With HSE06-D3(BJ)//r²SCAN+rVV10, we obtain for the etch step (*Si)2(*SiH)SiH + HCl(g) → (*Si)(*SiH)SiHCl + *SiH (HCl breaking the Si-Si back bond; doped with As; As in place of a subsurface Si, two bonds from the site) on Si(100)-(2×1), with one H on each dimer atom (1.18 nm² cell) (remark: a state is metallic, and so sensitive to the k-mesh; its electronic state is in doubt; its k-points omit Γ, so the gap may be too wide) a calculated Eg of the thin slab before reaction, surface states included of 0.00 eV.

Calculations on the etch step (*O)SiF3 + HCl(g) → *OH + SiClF3(g) (HCl breaking the last Si-O back bond; once the site has reacted with 2 HF) on α-cristobalite SiO₂(101) slab terminated with F at an areal density of 4.9 nm⁻² (1.63 nm² cell) with HSE06-D3(BJ)//r²SCAN+rVV10 yield a calculated Eg of the thin slab before reaction, surface states included of 8.10 eV, an E_HOMO (slab, before reaction, vs. vacuum) of -10.12 eV, a slab LUMO energy vs. vacuum before the reaction step of -2.02 eV, a calculated thin-slab band gap including surface states at the transition state of 6.13 eV, a calculated HOMO–LUMO gap of the thin slab after the step (including surface states, any gaseous product removed) of 8.00 eV and a top of the slab's occupied states relative to vacuum at the end of the step, with any evolved gas removed of -10.08 eV.

With HSE06-D3(BJ)//r²SCAN+rVV10, we obtain for the etch step (*N)2Si(OH)2 + H2O(g) → (*N)Si(OH)3 + *NH (H2O breaking the Si-N back bond, with a neighbouring group of the surface as the proton's relay; once the site has reacted with 1 H2O; the site also has a dative bond to *NH2) on β-Si₃N₄(0001) with a mixed termination of 6.0 NH₂ nm⁻² and 6.0 NH nm⁻² (1.50 nm² cell) (remark: other bonds change too) a calculated energy gap Eg of the thin slab with its surface states after reaction, before product desorption of 4.30 eV.